| crystal | space group | system | functional | remark | E_form [eV per atom] |
|---|---|---|---|---|---|
| rhombohedral CuTa | R-3m, no. 166 | - | revPBE | - | 0.26 |
| hexagonal Br2ClK3 | P-6m2, no. 187 | P-6m2-ordered, unlike-pair fraction 19% | PBE+D3(BJ) | doubtful: it includes the strain energy of another functional's geometry | -1.99 |
| rhombohedral GaMn2Ni4Pb | R-3m, no. 166 | - | DFT (PBEsol) | - | -0.07 |
| monoclinic Ge2Sb2Se5 | Cm, no. 8 | - | rVV10 | doubtful: it includes the strain energy of another functional's geometry | -0.21 |
| rhombohedral AsFe3O7 | R3m, no. 160 | in the ferromagnetic phase | DFT (PBE) | - | -1.12 |
| trigonal Ga2SSe | P-3m1, no. 164 | - | MACE-MPA-0+D3(BJ) (machine-learned potential) | - | -0.66 |
| tetragonal S5SbTa | I4mm, no. 107 | - | DFT (r2SCAN) | doubtful: it includes the strain energy of another functional's geometry | -0.22 |
| hexagonal GaSeTeTl | P-6m2, no. 187 | - | PBEsol+D3(BJ) | - | -0.19 |